- Nb$_{2}$VIr (space group P4$_{2}$/mmc, tetragonal), 193Ir Mössbauer spectrum: r²SCAN isomer shift against Ir metal (Ir) 1.82 mm/s
- InIrO4 (space group P2/c), 193Ir Mössbauer spectrum: r²SCAN isomer shift against Ir metal (Ir) -0.24 mm/s
- Ca2IrAl3 (space group P63/mmc), 193Ir Mössbauer spectrum: r²SCAN isomer shift against Ir metal (Ir) 0.39 mm/s
- RhIrGa$_{4}$ (space group I4$_{1}$/amd, tetragonal), 193Ir Mössbauer spectrum: r²SCAN isomer shift against Ir metal (Ir) 1.07 mm/s, quadrupole splitting (Ir) 0.00 mm/s
- Hf$_{2}$Ta$_{3}$Ir (space group P6$_{3}$/mmc, hexagonal), 193Ir Mössbauer spectrum: r²SCAN isomer shift against Ir metal (Ir) 1.85 mm/s
- Zr$_{6}$RuIr (space group I4/mmm, tetragonal), 193Ir Mössbauer spectrum: r²SCAN isomer shift against Ir metal (Ir) 1.59 mm/s
- Zr$_{3}$NiIr$_{2}$In$_{2}$Al (space group Amm2, orthorhombic), 193Ir Mössbauer spectrum: r²SCAN isomer shift against Ir metal (Ir) 1.40 mm/s
- Y$_{3}$RhIr$_{2}$Zn$_{2}$Sn (space group Amm2, orthorhombic), 193Ir Mössbauer spectrum: r²SCAN isomer shift against Ir metal (Ir) 1.73 mm/s
- Ir$_{2}$AuZn$_{8}$ (space group Cmmm, orthorhombic), 193Ir Mössbauer spectrum: r²SCAN isomer shift against Ir metal (Ir) 0.11 mm/s
- HfIrPdAl (space group F-43m, cubic), 193Ir Mössbauer spectrum: r²SCAN isomer shift against Ir metal (Ir) 1.25 mm/s, quadrupole splitting (Ir) 0.00 mm/s
- TaIrPd$_{2}$ (space group Amm2, orthorhombic), 193Ir Mössbauer spectrum: r²SCAN isomer shift against Ir metal (Ir) 0.56 mm/s
- Ta$_{2}$NbIr (space group P4$_{2}$/mmc, tetragonal), 193Ir Mössbauer spectrum: r²SCAN isomer shift against Ir metal (Ir) 1.47 mm/s